Calculated properties

Compound	Symmetry	Method	Bulk modulus K [GPa]	experiment
MgYSiGe2	P3m1	MACE-MPA-0 (machine-learned potential)	52	-
Fe2SnGe	P4/mmm	GGA-PBEsol	182	-
AlPS3	C2/m	PET-OMAD-S+D3(BJ) (machine-learned potential)	30	-
GaN	-	GGA-PBEsol	188	bulk modulus = 200 GPa
Sc2GaAl2N5	R3m	HSE	243	-
Sr2TlTaO6	Fm-3m	PET-MAD-S 1.6 (machine-learned potential)	148	-
ZrTiP2O	C2/m	SevenNet-0 (machine-learned potential)	79	-
MgZnCd2Se4	Cm	MACE-MPA-0 (machine-learned potential)	44	-
HfZrCo2As2	P-4m2	PBEsol+U	175	-
Rb3AgI2	Immm	GGA-PBEsol	10	-
SnSi7	Cmm2	PET-OMAD-S (machine-learned potential)	73	-
SrLa2AlO	P4/mmm	MACE-MPA-0 (machine-learned potential)	58	-
ScNiCoIn	F-43m	HSE	111	-
Mg2ZnCdS4	I-4	PET-MAD-S 1.6 (machine-learned potential)	63	-
Pb5S4Se	C2/m	GGA-PBEsol	59	-
PtSn3S8	R-3m	GGA-PBEsol	43	-